First-principles data

4H-SiC in P63mc, Pb on C's site, on the 2b site with 4 Si neighbours at a mean 1.88 Å by G0W0 from r²SCAN + r²SCAN relaxation energies (remark: spin-orbit coupling matters here, and is left out; an unsure finite-size correction; the host's gap may be too narrow; not converged with the cell's size; not checked against measurements) → (+3/+2) CTL above the VBM 0.36 eV